{"formula": "BaTaSe3", "sg": "P63/mmc", "xc": "r²SCAN+rVV10", "ΔEf [eV per atom]": -1.53}
{"formula": "CuAu-ordered GaAs0.5P0.5", "xc": "DFT (r2SCAN)", "ΔEf [eV per atom]": -0.48}
{"formula": "Al0.25Zr0.75B2", "sg": "P6/mmm", "case": "configurationally random alloy", "xc": "DFT (r2SCAN)", "ΔEf [eV per atom]": -0.76}
{"formula": "tetragonal Nb2Te", "sg": "P4/nmm", "xc": "r²SCAN+rVV10", "ΔEf [eV per atom]": -0.35}
{"formula": "TaBSe", "sg": "R-3m", "xc": "r²SCAN+rVV10", "ΔEf [eV per atom]": -0.88}
{"formula": "Cu2ZnSi0.083Ge0.917Te4", "sg": "I-42m", "case": "random alloy", "xc": "r²SCAN+rVV10", "ΔEf [eV per atom]": -0.20}
{"formula": "W0.875Cr0.125Te2", "sg": "P63/mmc", "case": "configurationally random alloy", "xc": "r²SCAN+rVV10", "ΔEf [eV per atom]": -0.09}
{"formula": "CaSc2O4", "sg": "Pnma", "xc": "DFT (r2SCAN)", "ΔEf [eV per atom]": -3.69}
{"formula": "Cu2Zn0.25Fe0.75GeS4", "sg": "I-42m", "case": "configurationally random alloy", "xc": "DFT (r2SCAN)", "ΔEf [eV per atom]": -0.49}
{"formula": "V0.238Ti0.762Te2", "sg": "P-3m1", "case": "configurationally random alloy", "xc": "r²SCAN+rVV10", "ΔEf [eV per atom]": -0.74}
{"formula": "monoclinic PuSbI6", "sg": "C2", "xc": "r²SCAN+rVV10", "ΔEf [eV per atom]": -0.88}
{"formula": "Nb0.5Cr1.5AlC", "sg": "P63/mmc", "case": "configurationally random alloy", "xc": "DFT (r2SCAN)", "ΔEf [eV per atom]": -0.19}
{"formula": "PrNi2P2", "sg": "I4/mmm", "xc": "DFT (r2SCAN)", "ΔEf [eV per atom]": -1.04}
{"formula": "Ag0.492Rh0.508", "sg": "Fm-3m", "case": "configurationally random alloy", "xc": "DFT (r2SCAN)", "ΔEf [eV per atom]": 0.23}
{"formula": "ScSi0.733Ga0.267", "sg": "Cmcm", "case": "configurationally random alloy", "xc": "DFT (r2SCAN)", "ΔEf [eV per atom]": -0.83}
{"formula": "Sr3Al2Sn0.5Si1.5", "sg": "Immm", "case": "configurationally random alloy", "xc": "DFT (r2SCAN)", "ΔEf [eV per atom]": -0.51}
{"formula": "CeGaO3", "sg": "Pnma", "xc": "r²SCAN+U", "ΔEf [eV per atom]": -3.04}
{"formula": "Fe0.5Co0.5Sn2", "sg": "I4/mcm", "case": "configurationally random alloy", "xc": "DFT (r2SCAN)", "ΔEf [eV per atom]": 0.13}
{"formula": "GaSe0.5S0.5", "sg": "P63/mmc", "case": "random alloy", "xc": "r²SCAN+rVV10", "ΔEf [eV per atom]": -0.72}
{"formula": "Ta2.625Ru0.375N5", "sg": "Cmcm", "case": "configurationally random alloy", "xc": "DFT (r2SCAN)", "ΔEf [eV per atom]": -0.98}
{"formula": "Ni1.5Ag1.5Pt", "sg": "Pm-3m", "case": "configurationally random alloy", "xc": "DFT (r2SCAN)", "ΔEf [eV per atom]": 0.10}
{"formula": "cubic strontium nitride fluoride", "sg": "Fd-3m", "xc": "DFT (r2SCAN)", "ΔEf [eV per atom]": -2.07}
{"formula": "Cu2Zn0.25Fe0.75SnS4", "sg": "I-42m", "case": "random alloy", "xc": "DFT (r2SCAN)", "ΔEf [eV per atom]": -0.50}
{"formula": "Y1.5Sc0.5O3", "sg": "Ia-3", "case": "configurationally random alloy", "xc": "DFT (r2SCAN)", "ΔEf [eV per atom]": -3.84}
{"formula": "half-Heusler CuMgSb", "sg": "F-43m", "xc": "DFT (r2SCAN)", "ΔEf [eV per atom]": -0.34}
{"formula": "Rh0.75Hf0.25Sn", "sg": "P213", "case": "random alloy", "xc": "DFT (r2SCAN)", "ΔEf [eV per atom]": -0.36}
{"formula": "monoclinic CoCa2", "sg": "C2/m", "xc": "r²SCAN+rVV10", "ΔEf [eV per atom]": 0.13}
{"formula": "Hf0.952Co0.048S2", "sg": "P-3m1", "case": "configurationally random alloy", "xc": "r²SCAN+rVV10", "ΔEf [eV per atom]": -1.71}
{"formula": "RbTlSO4", "sg": "Cmcm", "xc": "DFT (r2SCAN)", "ΔEf [eV per atom]": -1.68}
{"formula": "Zn0.5Cd0.5TiO3", "sg": "R-3", "case": "random alloy", "xc": "DFT (r2SCAN)", "ΔEf [eV per atom]": -2.59}
{"formula": "tetragonal GdB2C2", "sg": "P4/mbm", "xc": "DFT (r2SCAN)", "ΔEf [eV per atom]": -0.51}
{"formula": "Bi6ZrO12", "sg": "R-3", "xc": "DFT (r2SCAN)", "ΔEf [eV per atom]": -1.53}